Calculated properties

Calculations on the (010) surface of Cd3ZnSSe3 (Cm) (10.4 Å film) with DFT (PBEsol) yield a ⟨dNN⟩ of 2.468 angstrom, a slab thickness d between the centres of the outermost atoms of 9.008 angstrom and a shortest interatomic contact of 2.302 angstrom.
With GLLB-SC, we obtain for PbSnSTe (R3m) a hole effective mass mh* harmonically averaged over directions of 0.161 m0.
With DFT (PBE), we obtain for the (001) face of monoclinic TaNbW2 (C2/c) (9.2 Å film) an electron work function of 4.67 eV.
With MACE-MPA-0 (machine-learned potential), we obtain for monoclinic Rh3Te4 (C2/m) a ΔHf of -0.42 eV/atom.